{"compound": "free-standing (111) slab of cubic (Fm-3m) HfO2 with 3 cation layers", "system": "no adsorbates, symmetry imposed", "method": "r2SCAN on r2SCAN+rVV10 geometries", "remark": "not checked against measurements", "polymorph energy of the bulk from which the slab was cut, measured from the monoclinic (P21/c) bulk [meV per cation]": 233.2}
{"compound": "gas-phase reaction ZrCl3(NMe2) → ZrCl2(NMe2) + Cl", "method": "a collision-limit estimate on CCSD(T)//PBE0-D3(BJ)", "remark": "not checked against measurements", "log10 of an upper bound on the high-pressure rate constant in s⁻¹ at 200 °C": -36.4, "log10 of an upper bound on the high-pressure rate constant in s⁻¹ at 300 °C": -27.1, "log10 of an upper bound on the high-pressure rate constant in s⁻¹ at 400 °C": -20.6}
{"compound": "interstitial O near the a-HfO2/a-InGaZn4O7 interface", "system": "amorphous HfO2 layer, 1.2 Å away from interface 1, bonded to 2 oxygen when the charge is +2, and to 2 hafnium and 1 zinc when it is -2", "method": "r2SCAN", "remark": "one site in one model; the defect moves or rebonds away from this site; the same calculation in HSE06 missed its lab check", "U_eff (q = 0) [eV]": 1.30}
{"compound": "aqueous-phase reaction of H3PO4 with SiH3–NHSiH3 (hydrogen-rich nitride or polysilazane cluster model) that breaks the Si–N bond", "system": "direct mechanism with no adduct intermediate, 3 additional explicit waters, etchant concentration 1 mol/L", "method": "r2SCAN-D4/SMD//B3LYP-D4", "remark": "this method missed its lab check; the change with temperature is unreliable; ωB97M-V's Si-N barriers are far below those from measured etch rates", "common logarithm of the transition-state theory (TST) rate per bond per second in 1 molar etchant at 80 °C": 3.7, "common logarithm of the transition-state theory (TST) rate per bond per second in 1 molar etchant at 160 °C": 3.6}